Simulation summary

## Zr5CN4 (C2/m)
DFT (r2SCAN) results
mass density: 7.09 g/cm³
energy relative to competing phases: 4 meV per atom
energy of cohesion: 7.30 eV atom⁻¹
density of states at the Fermi level: 0.29 per eV per atom

## Pb3HfO8 (P2)
r²SCAN+rVV10 results
mass density: 9.77 g/cm³
energy relative to competing phases: 22 meV per atom
energy of cohesion: 4.95 eV atom⁻¹